* Hf3ZrCo4Zn2 (space group C2): WC (remark: doubtful: it includes the strain energy of another functional's geometry) mixing energy relative to Hf₂Co₂Zn and Zr₂Co₂Zn in the Immm structure 0.681 meV atom⁻¹